Computed values

gaseous GeCl2(NCMe)⁻ (doublet, in loosely held pieces, anion of: (acetonitrile)dichlorogermanium) was studied in ωB97X-D3(BJ), where its shortest Ge-Cl distance equals 2.316 Å and its Ge-N distance equals 6.356 Å.
Within ωB97X-D3(BJ), gaseous GeCl4⁻ (doublet, anion of: germanium tetrachloride) is found to have a shortest Ge-Cl distance (center to ligand) of 2.212 Å, a longest Ge-Cl distance (center to ligand) of 2.353 Å, a smallest Cl-Ge-Cl angle of 100 degrees and a largest Cl-Ge-Cl angle of 148 degrees.